At the r²SCAN+rVV10 level, a (0001) slab of thallium holmium telluride TlHoTe2 [R-3m] (remark: may be polar) shows a surface energy of 0.72 J/m2.
According to DFT-r2SCAN, a (130) slab of zirconium beryllium oxide Zr3BeO [Cmcm] has a surface energy of 1.74 J/m2.
According to DFT-r2SCAN, the (001) surface of BaNi2Cd [Pmma] has a surface energy of 0.33 J/m2.
At the DFT-r2SCAN level, a (151) slab of zirconium zinc germanide ZrZn2Ge2 [Cmcm] shows a surface energy of 0.96 J/m2.
According to DFT-r2SCAN, garnet-type Na3Ga3Te2O12 (110) (remark: may be polar) has a surface energy of 1.57 J/m2.
At the r²SCAN+rVV10 level, ordered InSb0.75As0.25 (210) [P-43m] shows a surface energy of 0.70 J/m2.
At the r²SCAN+rVV10 level, Si7C (311) [P-43m] shows a surface energy of 1.45 J/m2.
According to r²SCAN+rVV10, Sc2Se2S (010) [C2/m] has a surface energy of 0.62 J/m2.
At the DFT-r2SCAN level, the (111) surface of ZrCuGa2 [P4/mmm] shows a surface energy of 1.68 J/m2.
According to DFT-r2SCAN, a (001) slab of Sr2PdSn6 intermetallic [Cmce] has a surface energy of 0.74 J/m2.
At the DFT-r2SCAN level, a (112) slab of Dy5Zn3 intermetallic [I4/mcm] shows a surface energy of 1.14 J/m2.
At the DFT-r2SCAN level, a (131) slab of HfTa3Ga2 intermetallic [Fmm2] shows a surface energy of 2.45 J/m2.
At the r²SCAN+rVV10 level, As2TeSe2 (40-1) [C2/m] shows a surface energy of 0.28 J/m2.
At the DFT-r2SCAN level, a (221) slab of neodymium iron oxide Nd3FeO6 [Cmc21] (remark: may be polar) shows a surface energy of 1.06 J/m2.
At the DFT-r2SCAN level, the (103) surface of BaMnCuAs2 [P4/nmm] shows a surface energy of 0.59 J/m2.
According to DFT-PBEsol, the (001) surface of NaBa7(O2)8 [I4mm] has a surface energy of 0.27 J/m2.